Computed values

compound; theory; E − E_start [eV]
Si: silicon with 2 B added and 1 Si removed, structure 88dee1; PBEsol; 0.03